DFT results

We ran r2SCAN+D3(BJ)+SOC on Pt<sub>4</sub>Ru<sub>2</sub>ScZr<sub>5</sub> in I4mm and found that its density of electronic states g(E) within roughly 0.4 eV on either side of the Fermi level is 0.648 states/eV per atom and its ΔE<sub>mix</sub> vs. P4/mmm Sc<sub>3</sub>RuPt<sub>2</sub> and P4/mmm Zr<sub>3</sub>RuPt<sub>2</sub> is -1.163 meV per atom.
We ran vdW-DF3-opt1 on BeSrBaAs<sub>2</sub> in Cm and found that its density of electronic states g(E) within roughly 0.4 eV on either side of the Fermi level is 0.130 states/eV per atom and its ΔE<sub>mix</sub> vs. Cmc21 Sr<sub>2</sub>BeAs<sub>2</sub> and Cmc21 Ba<sub>2</sub>BeAs<sub>2</sub> is 10.23 meV per atom.